Calculated properties

Within HSE06 hybrid DFT, Au at the Zr position (Au_Zr) in monoclinic ZrO2 (charge +2, spin 1/2, about C1 symmetry, nucleus: Zr with 7 O at 2.03 to 2.28 Å, 2.17 Å from the atom with the most spin) is found to have a quadrupole interaction constant eQV_zz/h for zirconium-91 of -22.1 MHz, an asymmetry parameter η of 0.46, a spin-up minus spin-down electron count in the atom's Voronoi cell of -0.013 electrons, a PAW-sphere s spin population of the atom of -0.002 electrons, a Np↑ − Np↓ in the atom's PAW sphere of -0.001 electrons and a d-orbital spin population in the atom's PAW sphere of -0.009 electrons.
The Ga–La complex (Ga_Hf–La_Hf) in ordered Hf0.5Zr0.5O2 in Pc (polar orthorhombic phase, Hf and Zr in alternate (001) planes, charge -1, spin 1/2, about C1 symmetry, nucleus: Zr with 7 O at 2.05 to 2.24 Å, 2.24 Å from the atom with the most spin) was studied in PBEsol on HSE06 geometries (remark: this charge is never the stable one), where its quadrupole interaction constant eQV_zz/h for zirconium-91 equals -18.2 MHz and its spin-up minus spin-down electron count in the atom's Voronoi cell equals -0.009 electrons.